Calculated properties

free-standing HfO2 slab (parent phase: monoclinic P21/c, orientation: (011), cation layers: 16), nothing adsorbed on either face; r2SCAN+rVV10 (remark: not checked against measurements); effective coordination number in cation layer 1 (counted from the surface, mean of both faces): 5.3; effective coordination number in cation layer 2 (counted from the surface, mean of both faces): 6.4; effective coordination number in cation layer 3 (counted from the surface, mean of both faces): 6.8; effective coordination number in cation layer 4 (counted from the surface, mean of both faces): 6.8; effective coordination number in cation layer 5 (counted from the surface, mean of both faces): 6.8; effective coordination number in cation layer 6 (counted from the surface, mean of both faces): 6.8